DFT results

- Mg3GeC2N6 in C2/m, #12: DFT (PBEsol) (remark: doubtful: it relaxed to a cell whose proportions differ from the given one's by over 8%) total (electronic + ionic) dielectric constant 13.9
- Ba2AgP in R3m: DFT-LDA effective mass of electrons 0.33 mₑ